DFT results

Within r2SCAN meta-GGA, interstitial boron at the (101) twin boundary in NiSi (MnP structure type) (1 solute atom per 1.01 nm²) (remark: not checked against measurements) is found to have an E_seg,min (bulk interstitial reference in NiSi, negative = bound) of -2.14 eV.